Computed values

Cu2MgIn2S5 (I-42d, #122) | r²SCAN+rVV10 | E_f: -0.83 eV per atom